First-principles data

Task: estimate the r²SCAN-L result for trirutile Ta2VO6 (remark: not the ground state).
Answer: largest on-site spin moment 2.400 μ_B